DFT results

Calculations on a neutral V vacancy in VCrMnSi (F-43m) (32-atom cell) with PBEsol yield a mean outward NN displacement Δr around the defect of -0.056 Å and a largest host-atom relaxation distance of 0.087 Å.